Computed values

Ir5Ge (C2/m) was studied in DFT-PBEsol, where its mean distance from the Ir site to its first shell of neighbours equals 2.788 Å.
Ir7NiGe4 (C2/m) was studied in DFT-PBEsol, where its mean distance from the Ir site to its first shell of neighbours equals 2.789 Å.